monoclinic SrScGaGeO6 in P2_1/c
functional: HSE06 hybrid DFT
calculated band-gap energy: 5.4 eV

Cd3SF4 in R-3m
functional: HSE06 hybrid DFT
calculated band-gap energy: 2.1 eV